First-principles data

At the BEEF-vdW level, Cu4Sc2YLaO8 (C2/m, monoclinic) (remark: doubtful: it includes the strain energy of another functional's geometry) shows an enthalpy of mixing ΔH_mix from the P-3m1 end members YScCu2O4 and LaScCu2O4 of 1.350 meV atom⁻¹.